When Al (Fm-3m) is measured, the work function is 4.1 eV (metal in Al-SiO2-Si contact). Calculations on the (10-11) surface of dhcp Al in P63/mmc (7.8 Å film) with PBE yield a work function of 4.06 eV. With PBE, we obtain for hafnium(IV) oxide (100) in P42/nmc (d_slab = 5.3 Å) a surface energy σ of 1.92 J m⁻². With r2SCAN, we obtain for intermetallic Ca3La3Pb2 in R-3m an atomic volume of 32.9 Å³ per atom. Calculations on a (0001) film of aluminum(III) oxide (~9 Å thick, outermost Al replaced by Ga) with SCAN yield a valence band maximum below the vacuum level of 6.67 eV. With PBEsol, we obtain for SrAlSi in P-6m2 a mean density of states in a window of roughly ±0.4 eV centred on E_F of 0.398 states/eV per atom. With PBE+D3(BJ), we obtain for a sheet of SnPtS2Se2 in P2/m (2 layers) a computed band-gap energy of 0.92 eV. With PBEsol, we obtain for the (100) surface of RbZrFeAs2 in I-4m2 (8.4 Å film) a surface energy σ of 0.91 J m⁻². Calculations on the (010) facet of platinum palladium silicide PtPdSi2 in Pmc21 (d_slab = 18.2 Å) with PBE yield a work function of 4.77 eV.